Calculated properties

## uncovered Mo(110) vs. NH$_{2}$/NH-terminated amorphous Si$_{3}$N$_{4}$ (4.3 and 4.3 per nm² respectively), initial uptake of bis(ethylbenzene)molybdenum after the inhibitor (dimethylamino)trimethylsilane (100 Pa; a layer with a one-molecule gap in each cell wherever it stays), precursor supplied at 10 Pa
transition-state theory on optB88-vdW//r2SCAN+rVV10 (no better than guessing on published processes) results
remark: r2SCAN+rVV10 missed its lab check on sticking probabilities; first steps on ideal surfaces, not a film's selectivity; one patch of a glass that a learned potential made; the slab has a lower form; this approach missed its lab check on selectivity; uptake on Mo(110) may be too high; uptake on Si3N4 is rough
log10(R_Mo(110)/R_Si$_{3}$N$_{4}$) for uptake at 150 °C: 14.7
log10(R_Mo(110)/R_Si$_{3}$N$_{4}$) for uptake at 250 °C: 13.2
log10(R_Mo(110)/R_Si$_{3}$N$_{4}$) for uptake at 350 °C: 12.2